Computed values

According to DD-PBE0 on HSE06 geometries, a defect pair of a substitutional Sb atom and a substitutional Au atom in diamond cubic silicon (charge -1, spin 1/2, about Cs symmetry, nucleus: Au with 3 Si at 2.35 to 2.37 Å and 1 Sb at 2.64 Å, part of the defect and with the most spin) (remark: transition-metal guests' couplings missed their lab check; the orbital term is left out, and may be large) has an isotropic ¹⁹⁷Au hyperfine coupling a of -30.8 MHz and an axial ¹⁹⁷Au hyperfine coupling b (A∥ = a + 2b) of 18.8 MHz.